Tc on Ga's site in zinc-blende GaP (F-43m) (charge 0, atom: P with 1 Tc at 2.29 Å and 3 Ga at 2.38 Å, 2.3 Å from the defect) was studied in PBEsol ΔSCF on r2SCAN geometries (remark: such values missed their lab check, which had only other elements; one k-point can split like atoms by about 0.3 eV), where its P 2p binding energy shift with respect to the pristine bulk equals 0.01 eV.
Li at the In position in zinc-blende indium phosphide (F-43m) (charge -2, atom: P with 1 Li at 2.43 Å and 3 In at 2.52 Å, 2.4 Å from the defect) was studied in PBEsol ΔSCF on r2SCAN geometries (remark: such values missed their lab check, which had only other elements; one k-point can split like atoms by about 0.3 eV), where its P 2p binding energy shift with respect to the pristine bulk equals -0.95 eV.